Relaxed structures from a DFT study of Ir on Si's site at the perfect 60° dislocation in Si (Fd-3m)

They can include metastable forms and reference structures, such as a clean host or a free molecule. Learned potentials proposed many of the starting structures, and made any amorphous part.

The defect in the dipole's cell (IrSi575, charge +1), relaxed in r2SCAN:
576
Lattice="18.2425 -18.9558 -1.0481 21.6862 18.9558 0.6063 0 0 15.3992" pbc="T T T"
Si 23.819 -0.402 -0.184
Si 25.96 0.44 -0.194
Si 17.623 -2.758 -0.065
Si 19.829 -16.198 0.012
Si 22.112 -15.401 0.023
Si 20.044 -6.721 0.048
Si 22.256 -5.924 0.045
Si 15.473 -3.596 0.004
Si 22.099 -3.559 -0.038
Si 24.308 -2.74 -0.019
Si 15.485 -15.432 0.065
Si 15.636 -13.082 0.136
Si 22.274 -13.032 0.071
Si 17.842 -12.25 0.088
Si 24.547 -12.269 0.111
Si 17.888 -9.891 0.106
Si 24.591 -9.875 0.106
Si 20.099 -9.085 0.08
Si 13.498 -6.834 0.144
Si 26.835 -6.65 0.116
Si 15.639 -5.949 0.084
Si 29.094 -3.314 0.112
Si 11.299 -3.177 0.141
Si 13.539 -9.152 0.174
Si 26.846 -9.074 0.164
Si 29.086 -5.758 0.175
Si 31.583 -2.687 0.234
Si 11.34 -9.885 0.344
Si 10.893 -0.928 0.33
Si 32.254 -0.347 0.415
Si 9.128 -6.143 0.481
Si 38.814 -0.42 0.52
Si 34.518 0.395 0.508
Si 6.914 -6.787 0.607
Si 9.145 -3.858 0.59
Si 34.954 2.73 0.728
Si 4.997 -2.747 0.758
Si 30.794 3.838 0.897
Si 33.024 6.765 0.88
Si 5.439 -0.411 0.971
Si 7.713 0.313 1.038
Si 1.158 0.415 0.978
Si 30.809 6.122 1.006
Si 29.05 0.904 1.145
Si 8.402 2.623 1.133
Si 28.597 9.862 1.142
Si 28.641 3.152 1.342
Si 10.843 3.296 1.34
Si 10.841 5.75 1.294
Si 26.438 6.814 1.339
Si 13.085 9.072 1.308
Si 26.397 9.133 1.311
Si 15.38 12.305 1.345
Si 17.674 5.919 1.431
Si 24.294 5.935 1.398
Si 13.094 6.643 1.357
Si 19.887 6.712 1.432
Si 19.835 9.076 1.401
Si 15.335 9.892 1.359
Si 22.047 9.878 1.377
Si 22.096 12.238 1.397
Si 17.666 13.031 1.409
Si 24.303 13.067 1.35
Si 24.464 15.418 1.423
Si 15.621 2.73 1.494
Si 22.308 2.748 1.543
Si 17.829 3.552 1.514
Si 24.46 3.582 1.477
Si 17.872 15.392 1.481
Si 20.149 16.194 1.486
Si 13.974 -0.453 1.672
Si 20.535 -0.41 1.725
Si 16.113 0.392 1.661
Si 22.714 0.405 1.733
Si 27.185 -0.298 1.752
Si 18.758 -15.399 1.947
Si 18.751 -3.566 1.877
Si 25.542 -3.499 1.935
Si 14.373 -2.804 1.922
Si 20.936 -2.759 1.865
Si 16.522 -16.237 1.971
Si 18.929 -13.039 2.003
Si 21.167 -12.238 1.997
Si 21.217 -9.869 2.005
Si 16.793 -9.098 2.036
Si 23.455 -9.079 2.021
Si 16.734 -6.744 2.01
Si 23.415 -6.699 1.982
Si 18.919 -5.927 1.964
Si 25.65 -5.883 2.018
Si 12.362 -3.908 2.047
Si 27.788 -2.612 1.984
Si 14.574 -12.264 2.068
Si 14.61 -9.928 2.096
Si 27.973 -9.917 2.108
Si 30.227 -6.613 2.125
Si 12.434 -6.19 2.121
Si 32.52 -5.876 2.235
Si 32.658 -3.494 2.24
Si 31.18 0.685 2.249
Si 10.236 -9.166 2.306
Si 35.002 -2.76 2.346
Si 10.229 -6.866 2.368
Si 35.506 -0.428 2.437
Si 8.128 -2.95 2.549
Si 37.775 0.381 2.458
Si 5.866 -5.968 2.555
Si 5.943 -3.641 2.655
Si 33.957 3.608 2.669
Si 10.848 -0.896 2.775
Si 31.756 2.918 2.753
Si 34.055 5.939 2.776
Si 2.199 -0.396 2.905
Si 4.485 0.407 2.94
Si 8.57 -0.668 2.959
Si 4.957 2.744 2.997
Si 29.716 6.823 2.98
Si 29.697 9.125 3.04
Si 7.302 3.468 3.061
Si 7.421 5.859 3.093
Si 27.55 6.042 3.246
Si 9.709 6.604 3.196
Si 11.961 9.909 3.216
Si 25.309 9.932 3.229
Si 12.149 2.629 3.321
Si 14.284 5.884 3.303
Si 16.516 6.706 3.339
Si 23.19 6.727 3.321
Si 16.475 9.091 3.299
Si 23.135 9.082 3.297
Si 18.719 9.864 3.324
Si 18.771 12.232 3.333
Si 25.345 12.259 3.263
Si 21.014 13.029 3.332
Si 25.558 2.794 3.42
Si 14.396 3.5 3.382
Si 21.175 3.559 3.448
Si 27.649 3.716 3.373
Si 21.004 5.918 3.364
Si 21.206 15.389 3.404
Si 23.446 16.221 3.378
Si 12.69 0.31 3.501
Si 18.99 2.752 3.461
Si 17.218 -0.42 3.627
Si 19.382 0.404 3.62
Si 23.924 -0.39 3.679
Si 26.093 0.484 3.681
Si 15.483 -3.601 3.848
Si 22.105 -3.553 3.81
Si 17.63 -2.764 3.791
Si 24.322 -2.739 3.831
Si 19.823 -16.197 3.862
Si 15.465 -15.434 3.902
Si 22.105 -15.395 3.872
Si 22.272 -13.028 3.92
Si 17.839 -12.253 3.936
Si 20.099 -9.085 3.928
Si 20.046 -6.719 3.894
Si 15.638 -5.956 3.939
Si 22.259 -5.921 3.893
Si 11.221 -2.997 3.855
Si 15.629 -13.08 3.974
Si 24.545 -12.265 3.958
Si 17.887 -9.892 3.954
Si 24.591 -9.872 3.954
Si 26.847 -9.073 4.012
Si 13.51 -6.875 4.049
Si 26.836 -6.649 3.964
Si 29.088 -5.761 4.022
Si 29.078 -3.312 3.967
Si 13.541 -9.186 4.053
Si 11.336 -9.912 4.199
Si 31.504 -2.642 4.162
Si 32.062 -0.31 4.203
Si 9.137 -6.099 4.319
Si 34.407 0.405 4.325
Si 9.138 -3.8 4.415
Si 38.81 -0.429 4.371
Si 6.925 -6.763 4.45
Si 5.023 -2.747 4.626
Si 34.923 2.729 4.563
Si 33.013 6.735 4.737
Si 1.137 0.418 4.821
Si 30.805 3.767 4.765
Si 5.542 -0.422 4.862
Si 30.801 6.067 4.864
Si 7.884 0.292 4.976
Si 8.436 2.628 4.994
Si 28.601 9.883 4.989
Si 10.847 5.752 5.148
Si 26.426 6.852 5.135
Si 26.394 9.163 5.132
Si 10.858 3.302 5.199
Si 24.295 5.941 5.242
Si 13.097 6.641 5.208
Si 13.087 9.066 5.161
Si 15.342 9.865 5.222
Si 22.047 9.877 5.229
Si 15.391 12.256 5.218
Si 24.309 13.063 5.212
Si 15.61 2.729 5.341
Si 28.719 2.971 5.328
Si 24.449 3.586 5.331
Si 17.669 5.918 5.28
Si 19.884 6.709 5.285
Si 19.833 9.075 5.252
Si 22.098 12.239 5.25
Si 17.665 13.018 5.262
Si 17.838 15.383 5.318
Si 24.482 15.417 5.291
Si 20.122 16.185 5.329
Si 22.3 2.754 5.386
Si 17.824 3.548 5.363
Si 13.842 -0.499 5.495
Si 16.008 0.38 5.496
Si 22.711 0.41 5.547
Si 20.546 -0.411 5.554
Si 18.753 -3.57 5.728
Si 20.936 -2.759 5.712
Si 27.243 -0.323 5.677
Si 16.504 -16.235 5.814
Si 18.748 -15.404 5.796
Si 21.163 -12.242 5.848
Si 23.412 -6.704 5.832
Si 18.926 -5.929 5.814
Si 12.289 -3.74 5.809
Si 25.536 -3.509 5.789
Si 14.375 -2.808 5.76
Si 27.785 -2.64 5.848
Si 18.923 -13.043 5.853
Si 14.591 -12.28 5.924
Si 21.214 -9.873 5.855
Si 16.798 -9.097 5.886
Si 23.453 -9.085 5.87
Si 16.742 -6.742 5.86
Si 12.386 -6.066 5.937
Si 25.647 -5.891 5.869
Si 14.626 -9.953 5.956
Si 27.973 -9.914 5.957
Si 30.225 -6.611 5.977
Si 10.24 -9.151 6.147
Si 32.515 -5.871 6.083
Si 32.637 -3.484 6.114
Si 10.22 -6.848 6.207
Si 34.984 -2.758 6.193
Si 35.462 -0.422 6.25
Si 31.368 0.64 6.225
Si 37.75 0.383 6.289
Si 5.883 -5.961 6.409
Si 8.19 -2.95 6.423
Si 29.091 0.871 6.412
Si 5.988 -3.631 6.519
Si 33.998 3.615 6.535
Si 31.813 2.922 6.634
Si 34.071 5.942 6.633
Si 2.174 -0.393 6.732
Si 4.442 0.417 6.748
Si 4.954 2.749 6.837
Si 29.712 6.83 6.82
Si 8.772 -0.725 6.917
Si 7.301 3.482 6.9
Si 7.419 5.869 6.937
Si 29.703 9.133 6.881
Si 9.708 6.608 7.044
Si 27.578 3.881 7.138
Si 27.503 6.164 7.063
Si 23.14 9.084 7.148
Si 11.961 9.91 7.066
Si 25.325 9.908 7.088
Si 25.363 12.246 7.118
Si 12.152 2.597 7.18
Si 14.392 3.488 7.236
Si 14.281 5.874 7.156
Si 21.011 5.917 7.215
Si 16.515 6.691 7.195
Si 23.198 6.729 7.172
Si 16.478 9.071 7.157
Si 18.716 9.859 7.176
Si 18.768 12.227 7.187
Si 21.008 13.026 7.182
Si 21.185 15.386 7.244
Si 23.422 16.225 7.219
Si 18.992 2.754 7.311
Si 25.559 2.79 7.257
Si 21.179 3.556 7.301
Si 17.217 -0.416 7.443
Si 12.753 0.283 7.424
Si 23.815 -0.403 7.514
Si 19.393 0.404 7.451
Si 25.955 0.44 7.504
Si 17.622 -2.759 7.634
Si 19.822 -16.201 7.71
Si 22.108 -15.402 7.722
Si 20.043 -6.723 7.746
Si 22.254 -5.926 7.743
Si 15.472 -3.597 7.703
Si 22.094 -3.56 7.658
Si 24.301 -2.741 7.673
Si 15.478 -15.437 7.767
Si 15.634 -13.085 7.836
Si 22.273 -13.034 7.77
Si 17.839 -12.253 7.788
Si 24.546 -12.27 7.81
Si 17.887 -9.893 7.805
Si 24.591 -9.875 7.805
Si 20.097 -9.087 7.779
Si 13.497 -6.837 7.844
Si 26.838 -6.648 7.815
Si 15.638 -5.95 7.783
Si 29.085 -3.306 7.833
Si 11.299 -3.177 7.841
Si 13.537 -9.155 7.874
Si 26.847 -9.074 7.863
Si 29.091 -5.758 7.878
Si 11.339 -9.89 8.044
Si 10.894 -0.929 8.03
Si 31.53 -2.639 8.052
Si 32.232 -0.336 8.149
Si 9.128 -6.143 8.181
Si 38.797 -0.425 8.214
Si 34.506 0.39 8.22
Si 6.914 -6.789 8.306
Si 9.146 -3.858 8.291
Si 34.946 2.725 8.431
Si 4.995 -2.746 8.458
Si 30.799 3.812 8.602
Si 33.024 6.758 8.582
Si 5.44 -0.411 8.669
Si 7.713 0.312 8.738
Si 1.147 0.411 8.674
Si 30.812 6.104 8.709
Si 8.402 2.622 8.832
Si 28.598 9.86 8.84
Si 29.046 0.893 8.861
Si 28.64 3.143 9.044
Si 10.843 3.293 9.04
Si 10.841 5.747 8.993
Si 26.438 6.813 9.038
Si 13.084 9.064 9.011
Si 26.397 9.132 9.01
Si 17.672 5.921 9.135
Si 24.294 5.934 9.097
Si 13.093 6.639 9.057
Si 19.886 6.712 9.133
Si 19.833 9.076 9.103
Si 15.34 9.866 9.071
Si 22.046 9.878 9.078
Si 22.095 12.239 9.098
Si 15.387 12.259 9.066
Si 17.662 13.022 9.113
Si 24.302 13.067 9.05
Si 24.462 15.418 9.122
Si 15.621 2.73 9.194
Si 22.307 2.748 9.242
Si 17.828 3.553 9.216
Si 24.46 3.581 9.176
Si 17.826 15.389 9.17
Si 20.116 16.188 9.178
Si 13.974 -0.454 9.372
Si 20.533 -0.41 9.424
Si 16.113 0.392 9.361
Si 22.711 0.405 9.432
Si 27.17 -0.3 9.451
Si 18.756 -15.401 9.646
Si 18.749 -3.567 9.575
Si 25.52 -3.503 9.628
Si 14.374 -2.804 9.622
Si 20.934 -2.759 9.562
Si 16.52 -16.24 9.672
Si 18.928 -13.04 9.703
Si 21.166 -12.239 9.696
Si 21.216 -9.871 9.704
Si 16.792 -9.1 9.735
Si 23.453 -9.082 9.719
Si 16.733 -6.746 9.709
Si 23.411 -6.702 9.68
Si 18.918 -5.928 9.663
Si 25.644 -5.886 9.714
Si 12.362 -3.908 9.746
Si 27.753 -2.615 9.68
Si 14.572 -12.269 9.768
Si 14.608 -9.931 9.796
Si 27.971 -9.919 9.807
Si 30.221 -6.617 9.83
Si 12.434 -6.19 9.821
Si 32.513 -5.881 9.937
Si 10.236 -9.167 10.005
Si 32.637 -3.5 10.006
Si 31.173 0.669 9.986
Si 10.229 -6.867 10.067
Si 34.985 -2.764 10.06
Si 35.505 -0.436 10.143
Si 8.129 -2.95 10.248
Si 37.774 0.378 10.158
Si 5.866 -5.967 10.252
Si 5.943 -3.64 10.352
Si 33.953 3.596 10.377
Si 10.848 -0.896 10.475
Si 31.751 2.905 10.478
Si 34.052 5.93 10.479
Si 2.196 -0.397 10.598
Si 4.483 0.406 10.636
Si 8.571 -0.668 10.659
Si 4.956 2.744 10.694
Si 29.716 6.82 10.677
Si 29.698 9.123 10.738
Si 7.301 3.467 10.759
Si 7.42 5.858 10.791
Si 27.549 6.041 10.945
Si 9.708 6.602 10.895
Si 11.959 9.906 10.916
Si 25.309 9.932 10.927
Si 12.149 2.629 11.021
Si 14.284 5.883 11.004
Si 16.516 6.704 11.048
Si 23.19 6.726 11.02
Si 16.475 9.089 11.013
Si 23.135 9.082 10.996
Si 18.718 9.865 11.027
Si 18.769 12.234 11.039
Si 25.345 12.259 10.962
Si 21.011 13.031 11.033
Si 25.557 2.793 11.119
Si 14.396 3.499 11.083
Si 21.175 3.559 11.148
Si 27.647 3.716 11.072
Si 21.004 5.918 11.064
Si 21.191 15.391 11.092
Si 23.437 16.221 11.074
Si 12.691 0.31 11.201
Si 18.99 2.752 11.162
Si 17.218 -0.42 11.328
Si 19.382 0.403 11.321
Si 23.919 -0.391 11.379
Si 26.087 0.484 11.382
Si 15.483 -3.601 11.548
Si 22.099 -3.553 11.509
Si 17.631 -2.764 11.491
Si 24.314 -2.74 11.529
Si 19.827 -16.195 11.561
Si 15.468 -15.435 11.605
Si 22.107 -15.394 11.57
Si 22.272 -13.028 11.619
Si 17.84 -12.253 11.635
Si 20.099 -9.085 11.627
Si 20.045 -6.719 11.593
Si 15.638 -5.956 11.639
Si 22.258 -5.921 11.592
Si 11.221 -2.997 11.555
Si 15.63 -13.08 11.674
Si 24.544 -12.266 11.657
Si 17.886 -9.892 11.654
Si 24.588 -9.874 11.653
Si 26.843 -9.077 11.711
Si 13.51 -6.875 11.748
Si 26.825 -6.654 11.661
Si 29.072 -5.764 11.721
Si 29.037 -3.32 11.652
Si 13.542 -9.186 11.753
Si 11.336 -9.911 11.899
Si 31.456 -2.71 11.95
Si 9.137 -6.098 12.018
Si 32.094 -0.341 11.953
Si 34.426 0.39 12.044
Si 6.924 -6.761 12.148
Si 9.138 -3.799 12.115
Si 38.819 -0.427 12.07
Si 5.021 -2.748 12.323
Si 34.929 2.721 12.269
Si 33.013 6.736 12.438
Si 1.144 0.419 12.517
Si 30.799 3.776 12.473
Si 5.54 -0.423 12.559
Si 30.799 6.075 12.566
Si 7.883 0.291 12.675
Si 8.435 2.629 12.693
Si 28.6 9.885 12.685
Si 10.847 5.754 12.848
Si 26.426 6.853 12.834
Si 26.394 9.164 12.83
Si 10.858 3.303 12.899
Si 24.295 5.941 12.942
Si 13.097 6.644 12.909
Si 13.085 9.071 12.864
Si 15.335 9.884 12.934
Si 22.048 9.878 12.928
Si 22.098 12.239 12.949
Si 15.379 12.292 12.932
Si 24.309 13.063 12.911
Si 15.61 2.729 13.041
Si 28.714 2.975 13.029
Si 24.449 3.586 13.031
Si 17.67 5.916 12.984
Si 19.885 6.709 12.985
Si 19.834 9.075 12.953
Si 17.662 13.026 12.967
Si 17.833 15.386 13.03
Si 24.479 15.418 12.984
Si 20.125 16.19 13.03
Si 22.3 2.753 13.086
Si 17.825 3.546 13.065
Si 13.842 -0.499 13.195
Si 16.009 0.38 13.196
Si 22.712 0.409 13.249
Si 20.546 -0.411 13.256
Si 18.755 -3.57 13.43
Si 20.938 -2.759 13.415
Si 27.241 -0.326 13.374
Si 16.524 -16.222 13.515
Si 18.761 -15.394 13.495
Si 21.168 -12.238 13.547
Si 23.41 -6.704 13.532
Si 18.927 -5.929 13.515
Si 12.29 -3.739 13.509
Si 25.526 -3.509 13.488
Si 14.376 -2.808 13.46
Si 27.773 -2.647 13.546
Si 18.929 -13.036 13.553
Si 14.592 -12.278 13.623
Si 21.215 -9.87 13.555
Si 16.799 -9.096 13.586
Si 23.454 -9.084 13.57
Si 16.743 -6.741 13.56
Si 12.386 -6.064 13.637
Si 25.645 -5.891 13.569
Si 14.627 -9.952 13.655
Si 27.97 -9.913 13.657
Si 30.214 -6.603 13.671
Si 10.239 -9.149 13.845
Si 32.477 -5.747 13.775
Ir 32.717 -3.429 13.763
Si 10.221 -6.846 13.906
Si 35.011 -2.738 13.933
Si 31.37 0.657 13.927
Si 35.518 -0.417 13.958
Si 37.784 0.403 13.992
Si 5.883 -5.961 14.108
Si 8.189 -2.95 14.122
Si 29.089 0.871 14.101
Si 5.986 -3.631 14.216
Si 34 3.618 14.235
Si 31.812 2.935 14.34
Si 34.073 5.944 14.332
Si 2.176 -0.393 14.431
Si 4.444 0.417 14.447
Si 4.955 2.749 14.537
Si 29.707 6.842 14.518
Si 8.771 -0.725 14.616
Si 7.301 3.482 14.6
Si 7.418 5.869 14.637
Si 29.701 9.142 14.579
Si 9.707 6.609 14.743
Si 27.575 3.886 14.838
Si 27.501 6.169 14.762
Si 23.141 9.084 14.847
Si 11.958 9.913 14.766
Si 25.326 9.908 14.788
Si 25.363 12.246 14.817
Si 12.152 2.598 14.879
Si 14.392 3.489 14.936
Si 14.28 5.876 14.856
Si 21.013 5.917 14.914
Si 16.513 6.696 14.895
Si 23.199 6.73 14.871
Si 16.476 9.079 14.857
Si 18.716 9.861 14.876
Si 18.768 12.228 14.886
Si 21.008 13.026 14.881
Si 21.19 15.386 14.942
Si 23.427 16.225 14.916
Si 18.993 2.751 15.011
Si 25.559 2.79 14.958
Si 21.18 3.556 15.001
Si 17.217 -0.416 15.143
Si 12.752 0.283 15.124
Si 19.394 0.403 15.152
